crystal & space group & case & theory & result \\
\hline
intermetallic Ti$_4$Co$_{25}$ & No. 217 & - & DFT (r2SCAN) & maximum on-site magnetic moment 1.85 μ_B; saturation magnetization 1.40 T; absolute value of the spin polarization at E$_F$ 50 %; ferromagnetic stabilization energy relative to the lowest competing magnetic order 20 meV per magnetic atom \\
intermetallic Mg$_2$Pb & No. 189 & - & Meep, on r2SCAN & 248 nm extinction ratio as a wire-grid polarizer 17.5 dB; wire-grid transmittance T at λ = 248 nm 52 % \\
intermetallic FeGa & No. 221 & no spin & DFT (r2SCAN) & ρ 8.96 g/cm3; cohesion energy 3.52 eV atom⁻¹; DOS at the Fermi level 1.587 per eV per atom \\
wurtzite GaN & P63mc & - & DFT (r2SCAN) & largest eigenvalue of κ$_{lat}$ (r2SCAN, phonon BTE, T = 300 K) 231.70 W/(m·K) \\